Computed values

At the GW (G₀W₀@r²SCAN) level, pyrochlore Bi2Sn2O7 (Fd-3m) shows a calculated E$_{gap}$ of 4.05 eV. Experimentally, Bi2Sn2O7 (phase not stated) has an optical gap of 2.75 eV (Tauc plot, hydrothermal powder, UV-vis diffuse reflectance). At the r²SCAN level, RhSi3P3 (P1) shows a stiffness coefficient c$_{24}$ of -2.4 GPa, a stiffness coefficient c$_{25}$ of 17.1 GPa, a stiffness coefficient c$_{26}$ of 22.2 GPa, a stiffness coefficient c$_{34}$ of -15.5 GPa, a stiffness coefficient c$_{35}$ of -19.1 GPa and a stiffness coefficient c$_{36}$ of -24.5 GPa. According to r²SCAN, Fe$_5$NiIr$_4$ (P4/mmm) has a shortest Fe–Ni bond length of 2.48 Å and a shortest Fe–Ir bond length of 2.57 Å. At the HSE06 level, Ag$_2$CuCdCl$_6$ (P1) shows a calculated E$_{gap}$ of 1.92 eV.